Computed values

Compound	Space group	Theory	Result
Gd4Sb3	I-43d	r2SCAN+rVV10	states at the Fermi level per eV per atom of its element (Gd 5d) 0.22; states at the Fermi level per eV per atom of its element (Gd 4f) 0.001; states at the Fermi level per eV per atom of its element (Sb 5s) 0.002; states at the Fermi level per eV per atom of its element (Sb 5p) 0.035
HfTi2Ni2Pd2As4	Pm	r²SCAN	energy of formation -0.78 eV/atom
RbK2BiCl6	R3	r2SCAN+rVV10	mean Bader basin volume (Rb) 28.0 Å³; mean Bader basin volume (K) 21.6 Å³; mean Bader basin volume (Bi) 20.6 Å³; mean Bader basin volume (Cl) 37.3 Å³
Sr2Au2BiP	P-6m2	r2SCAN+rVV10	nearest neighbours (Au–Bi) 2.67 Å; nearest neighbours (Au–P) 2.67 Å; nearest neighbours (Sr–Au) 3.33 Å